Computed values

According to ωB97M-V//r2SCAN+rVV10, the reaction O-Mn(EtCp)* + N2H4 → O-Mn(NHNH2)* + EtCpH (co-reactant's ligand exchange; following O-H* + Mn(EtCp)2 → O-Mn(EtCp)* + EtCpH; the grafted Mn is bonded to one O and one OH of the surface) on silanol-terminated SiO2(101) in the α-cristobalite structure, αOH = 4.9 OH/nm² (single silanols only) (surface cell area 1.63 nm²) (remark: r2SCAN+rVV10 missed its lab check on barriers) has an Ea from the adsorbed state of 1.29 eV, an apparent activation energy (TS relative to the separated reactants) of 0.37 eV, a reverse barrier height with respect to the products in their adsorbed state of 0.40 eV and an overall barrier height, largest energy difference between any state and a later, higher one, counting desorption of 1.88 eV.